GGA-PBE predicts that ordered Cs1.75Na1.25Se (space group F-43m) has a calculated smallest direct band-gap energy Eg,dir of 0.38 eV. r2SCAN+rVV10 predicts that Rb2PdSe4 (space group C2/m) has a net magnetization of 0.00 μB per atom. GGA-PBE predicts that TaRe3 (space group Pm-3n) has a net magnetization of 0.00 μB per atom. r2SCAN meta-GGA gives ZrMn2FePt4 (space group I4/mmm) a volume per atom of 15.3 Å^3/atom.